Calculated properties

Compound, Symmetry, Functional, Elastic modulus C33 [GPa], Elastic modulus C44 [GPa], Poisson's ratio from the Hill-averaged bulk and shear moduli, Longitudinal acoustic velocity (polycrystalline average) [km s⁻¹], Transverse elastic wave velocity in the polycrystal [km s⁻¹], ΘD (elastic) [K]
zinc hafnium nitride (ZnHfN2), P3m1, DFT (r2SCAN), 385.2, 57.82, 0.298, 5.895, 3.164, 458.9
Ta-Cr compound Ta7Cr, I4/mmm, DFT (PBEsol), 298.9, 63.99, 0.361, 4.275, 1.994, 260.6
iron aluminum germanide (FeAlGe), P4/nmm, DFT (PBEsol), 291.3, 61.28, 0.269, 6.333, 3.562, 489.9
hafnium aluminum nitride (HfAlN), P4/nmm, DFT (r2SCAN), 148.2, 82.02, 0.235, 5.492, 3.231, 450.4